Computed values

formula	case	functional	remark	result
F-terminated α-Al2O3(0001) (10.2 F/nm²)	ligand transfer F* + TiCl4 → Cl* + TiFCl3, which hands Cl to a top Al atom (originally bonded to 2 O and 2 F), periodic surface cell, 1.37 nm² in area	r2SCAN+rVV10	this method missed its lab check on barriers; a higher saddle may lie on the way; a lower path may exist; a more strongly bound state lies off this path; the starting site has a lower form	max_(i<j) (E_j − E_i) along the reaction path, including desorption 1.01 eV
fluorinated m-HfO2(-111) with 18.3 F/nm²	etch step *HfF4 + *O + HF(g) + HF(g) → *HfF4-F + *O-H + HF(g) (HF splitting its H-F bond over HfF4 and O, with a second HF as the proton's relay), Hf site with initial d(Hf–O) = 1.96, 1.98, 2.22 Å and d(Hf–F) = 2.01, 2.05, 2.14, 2.34 Å, 1.31 nm² supercell	rev-vdW-DF2//r2SCAN+rVV10	not checked against measurements; a better way to the gas may need less; the surface is metastable, as it has a lower form	max_(i<j) (E_j − E_i) along the reaction path, including desorption 1.77 eV
α-cristobalite SiO2(101) surface with 4.9 single silanols/nm²	etch step (*O)3SiF + HF(g) + H2O(g) → (*O)2SiF2 + *OH + H2O(g) (HF breaking the Si-O back bond, with H2O as the proton's relay; biaxially strained by -2%), simulation box with 1.57 nm² in-plane area	HSE06-D3(BJ)//r2SCAN+rVV10 with a ωB97M-V cluster correction	r2SCAN+rVV10 missed its lab check on barriers; a better way to the gas may need less	ΔE_overall (maximum of later-state minus earlier-state energy, incl. desorption) 1.48 eV
hydroxylated anatase-phase TiO2 (001), terminal OH site density 4.7 per nm²	reaction O-H* + Ti(OiPr)4 → O-Ti(OiPr)3* + iPrOH (first ligand exchange), slab model with a 1.28 nm² lateral cell	RPBE//r2SCAN+rVV10	r2SCAN+rVV10 missed its lab check on barriers; a barrierless path may exist; a lower path may exist; the path ends above the lowest product, and the step's own rise may be far lower	ΔE‡_overall, largest rise from any state to a subsequent one, desorption step included 0.57 eV